Formula	Symmetry	System	Functional	Remark	Result
hexagonal Pd2Ge	P-62m, hexagonal	(0001) plane strained biaxially by -3%	HSE12s	-	frequency of the lowest Γ-point optical mode (negative values denote imaginary frequencies) 65.79 cm^-1
Zr2B	R-3m, rhombohedral	-	HSE	-	frequency of the lowest Γ-point optical mode (negative values denote imaginary frequencies) 52.98 cm^-1
Zn3AgZr4	P4/mmm, tetragonal	-	GGA-PBEsol	-	frequency of the lowest Γ-point optical mode (negative values denote imaginary frequencies) 65.52 cm^-1
SnNi2Zr2	Cmmm, orthorhombic	-	DFT-LDA	-	frequency of the lowest Γ-point optical mode (negative values denote imaginary frequencies) 93.39 cm^-1
CdCu2SiSe2Te2	Fmm2, orthorhombic	-	r²SCAN	-	frequency of the lowest Γ-point optical mode (negative values denote imaginary frequencies) 43.43 cm^-1; lattice thermal conductivity at 300 K, averaged over x, y and z 3.286 W/m·K; directionally averaged lattice thermal conductivity at 300 K without isotope scattering 3.322 W/m·K
Al6VHf	P4/mmm, tetragonal	-	PET-MAD-S 1.6 (machine-learned potential)	-	frequency of the lowest Γ-point optical mode (negative values denote imaginary frequencies) 135.2 cm^-1
KRbAs2F8	C2, monoclinic	-	GGA-PBEsol	-	frequency of the lowest Γ-point optical mode (negative values denote imaginary frequencies) 33.90 cm^-1; average high-frequency dielectric constant 2.216; mean long-wavelength refractive index 1.489
NbCo3S4	P-43m	-	MACE-MPA-0 (machine-learned potential)	not the ground state	frequency of the lowest Γ-point optical mode (negative values denote imaginary frequencies) 85.36 cm^-1